EI fragmentation Cr(CO)₅(NH₃) + e⁻ → [CO]⁺ + Cr(CO)₄(NH₃) + 2e⁻ (gas phase) | ωB97M-V//ωB97X-D3(BJ) (remark: not checked against measurements) | thermochemical reaction threshold ΔE(0 K) 15.62 eV
(101)-oriented alpha-cristobalite SiO₂ with a silanol number of 4.9 OH/nm2 (all single silanols), reaction O-Si(OEt)3* + H2O2 → O-Si(OEt)2(OOH)* + EtOH (co-reactant's ligand exchange; following O-H* + Si(OEt)4 → O-Si(OEt)3* + EtOH; the grafted Si is bonded to one O of the surface), computational cell spanning 1.63 nm^2 | transition-state theory on HSE06-D3(BJ)//r2SCAN+rVV10 (remark: r2SCAN+rVV10 missed its lab check on barriers; a lower path may exist) | log10 of the gas-surface reaction rate per available site (s⁻¹) at a reactant partial pressure of 1 Torr and 100 °C -8.0 | log10 of the gas-surface reaction rate per available site (s⁻¹) at a reactant partial pressure of 1 Torr and 200 °C -6.1 | log10 of the gas-surface reaction rate per available site (s⁻¹) at a reactant partial pressure of 1 Torr and 300 °C -4.8 | log10 of the gas-surface reaction rate per available site (s⁻¹) at a reactant partial pressure of 1 Torr and 400 °C -3.9 | log10 surface reaction rate constant (s⁻¹, from the adsorbed state, 100 °C) -4.1 | log10 surface reaction rate constant (s⁻¹, from the adsorbed state, 200 °C) -0.7
one Si atom on free-standing pristine monolayer h-BN, at the transition state for passing through | r2SCAN+rVV10 (remark: bonds of the sheet break open) | distance from the centre plane of the sheet 0.34 Å | Bader charge q on the Si atom 2.11 e | Si magnetic moment integrated in the PAW sphere 0.00 μB | distance d(Si–N) from the guest Si to the sheet's closest N 1.70 Å | distance d(Si–B) from the guest Si to the sheet's closest B 1.85 Å | maximum displacement d_max of any atom in the sheet 2.46 Å
(0001) surface of GaN with three quarters of the topmost gallium atoms capped by OH and the remainder by H₂O, etch step *Ga + *OH + HF(g) + HF(g) → *Ga-F + HF(g) + H2O(g) (HF turning OH into H2O, with a second HF as the proton's relay), in-plane supercell area: 1.05 nm2 | r2SCAN+rVV10 (remark: not checked against measurements; other bonds change too; the polar slab has an unscreened field; the surface is metastable, as it has a lower form) | E_coads of both molecules before reaction (negative if bound) -1.37 eV
LaF₃(0001) slab, ligand transfer F* + GaCl3 → Cl* + GaFCl2, which hands Cl to a top La atom (originally bonded to 9 F), in-plane supercell area: 1.33 nm2 | HSE06-D3(BJ)//r2SCAN+rVV10 (remark: r2SCAN+rVV10 missed its lab check on barriers; a higher saddle may lie on the way; a lower path may exist; a more strongly bound state lies off this path) | maximum energy climb along the path through desorption, from any state to a later one 1.95 eV
m-ZrO₂, F substitutional on O paired with a Hf substitutional on Zr, charge 0, spin 1/2, on the O site with 3 Zr at a mean 2.09 Å, about C1 symmetry, nucleus: Zr with 7 O at 2.09 to 2.28 Å, 3.37 Å from the atom with the most spin | DFT-HSE06 (remark: hardly checked against measurements for such a metal; much of the isotropic part may be the PAW potential's error; the isotropic part is numerically unsure by about 3 MHz; the orbital term is left out, and may be large; the isotropic part lacks core polarization) | isotropic ⁹¹Zr HFCC 20.9 MHz
3C-GaP, Cd substitutional on Ga paired with an interstitial H atom, lowest-energy configuration for each charge state | DFT-r2SCAN (remark: the pair may not be bound; not checked against measurements) | minimum eigenvalue of the elastic dipole tensor P(q = -2), electron chemical potential at the VBM (positive for a defect that expands the host) 5.3 eV | intermediate principal value of the force dipole tensor (elastic dipole, positive for dilation of the crystal) in the -2 charge state, E_F at the valence band top 7.4 eV | highest elastic dipole principal value for the defect with charge -2, Fermi level at the top of the valence band (expansion positive) 7.6 eV
gas-phase DI channel e⁻ + SbCl₂(NiPr₂) → 2e⁻ + SbCl(NiPr₂)⁺ + Cl | B2GP-PLYP-D3(BJ)//ωB97X-D3(BJ) (remark: not checked against measurements) | thermochemical reaction threshold ΔE(0 K) 9.95 eV
a-InGaZnO (In:Ga:Zn = 2:3:1), O atom (bonded to 3 Ga; 3.39 Å from the defect) at interstitial H (charge -1; as H on metal; nearest metals In at 1.7 Å, In at 3.0 Å, Ga at 3.1 Å, Ga at 3.3 Å and Ga at 3.6 Å) | DFT-r2SCAN (remark: not checked against measurements; a learned potential made the glass; usually not the lowest form at this charge; without the cell's charged background, about 0.2 eV higher per unit of positive charge; with the core hole its sign may differ) | initial-state oxygen 1s core-electron binding energy minus its mean value in the film without defects 0.23 eV | change in the atom's initial-state O 1s binding energy on introducing the defect -0.06 eV
bare Co(0001), ordered monolayer of the amine C10H6F17N (R-NH2 → RNH2*, R = 1H,1H,2H,2H-perfluorodecyl), 3.81 molecules per nm², 2 per cell | BEEF-vdW on rev-vdW-DF2 geometries (remark: not checked against measurements; uncertain by about 0.2 μB) | Δμ_spin of the ferromagnetic slab (coated − uncoated) -0.3 μB per molecule
zinc-blende ZnSe, In substitutional on Zn paired with a missing Se atom, lowest-energy configuration for each charge state | DFT-r2SCAN (remark: the pair may not be bound; not checked against measurements) | minimum eigenvalue of the elastic dipole tensor P(q = +3), electron chemical potential at the VBM (positive for a defect that expands the host) 16.3 eV | intermediate principal value of the force dipole tensor (elastic dipole, positive for dilation of the crystal) in the +3 charge state, E_F at the valence band top 16.9 eV | highest elastic dipole principal value for the defect with charge +3, Fermi level at the top of the valence band (expansion positive) 16.9 eV
layered hexagonal phase of AlN with an iron cation fraction of 4.17%, constrained to stay flat, unstressed, disorder represented by a single Al₄₆Fe₂N₄₈ quasirandom cell | r2SCAN+rVV10 | volume/cation 19.49 Å^3 | c-to-a ratio 1.258 | total spin moment of the supercell, FM-initialized 10 μB
GaAs(110), with one OH on each top Ga and one H on each top As, Si atom (in Cl5Si2; bonded to 3 Cl and Si) of the adsorbed product of the step O-H* + Si2Cl6 → O-Si(SiCl3)Cl2* + HCl (SiCl3 = trichlorosilyl), coverage 0.74 per nm² | r2SCAN ΔSCF on r2SCAN+rVV10 geometries (remark: not checked against measurements; the surface is metastable, as it has a lower form; the product may have lower forms) | Si 2p3/2 core-electron binding energy shift (ΔCEBE) relative to Si bound to 3 Cl and Si in an isolated Si₂Cl₆ molecule -1.25 eV | initial-state contribution to the Si 2p3/2 core-level shift relative to Si bonded to 3 Cl and Si in gas-phase Si₂Cl₆ -0.23 eV | core-hole screening contribution to the Si 2p3/2 binding energy shift with respect to Si bound to 3 Cl and another Si in gaseous Si₂Cl₆ -1.02 eV
SiH₃ on Ru/Si-terminated RuSi(110) (CsCl type) with 8.2 Si/nm² precoverage, periodic surface cell of 0.97 square nanometres | r2SCAN+rVV10//rev-vdW-DF2 (remark: the same calculation in rev-vdW-DF2 missed its lab check on clean surfaces; a pose with a barely broken bond is lower; an adsorbed state may be short-lived) | formation energy (reference species: SiH₄(g), H₂(g)) -0.80 eV | E_ads − E_ads(clean surface), positive if weaker 0.66 eV
a-Si₃N₄ surface at coverages of 4.3 nm⁻² for NH₂ and 4.3 nm⁻² for NH, etch step (*N)SiF3 + HF(g) + NH3(g) → *NH + NH3(g) + SiF4(g) (HF breaking the last Si-N back bond, with NH3 as the proton's relay; once the site has reacted with 2 HF), at the Si atom initially coordinated to three F at 1.58, 1.58 and 1.58 Å and one N at 1.67 Å, breaking the 1.67 Å bond, 1.16 nm² supercell | r2SCAN+rVV10 (remark: its edge-sharing tetrahedra may be unusually reactive; one patch of a glass that a learned potential made; one site of one small amorphous model; the surface is metastable, as it has a lower form) | slab HOMO energy vs. vacuum after reaction, with any gas-phase product removed -4.45 eV | lowest unoccupied energy level of the slab relative to vacuum after the reaction step and removal of any gaseous product -0.77 eV | dipole moment change Δμ_z per cell (z pointing out of the surface, after minus before the step, any volatile product removed) 0.44 e Å
tetragonal (P42/nmc) ZrO2 with Ca on 6.25% of the cation sites and Nb on 12.5% of the cation sites, stress-free, one quasi-random Zr26Nb4Ca2O64 cell | r2SCAN+rVV10 (remark: not checked against measurements; the cell is held, and may deform if free) | average ion-clamped dielectric constant ε_∞ 5.14